DFT results

ZnMgO2 in P4/mmm by PW91 => volume 10 Å³/atom